Calculated properties

| formula | space group | system | functional | remark | isotropic component of the ⁹¹Zr hyperfine tensor [MHz] |
|---|---|---|---|---|---|
| monoclinic ZrO2 | P21/c | Ge on Zr's site next to Nb on Zr's site, charge 0, spin 1/2, about C1 symmetry, nucleus: Zr with 7 O at 2.05 to 2.28 Å, 3.65 Å from the atom with the most spin | HSE | hardly checked against measurements for such a metal; this charge is never the stable one; the isotropic part is numerically unsure by about 3 MHz; the isotropic part lacks core polarization | -7.20 |
| HfZrO4 | No. 7 | Ga_Hf–Sc_Hf, polar orthorhombic phase, Hf and Zr in alternate (001) planes, charge -1, spin 1/2, about C1 symmetry, nucleus: Zr with 7 O at 2.02 to 2.34 Å, 2.34 Å from the atom with the most spin | HSE | this charge is never the stable one; the isotropic part is numerically unsure by about 3 MHz; the isotropic part lacks core polarization | 6.57 |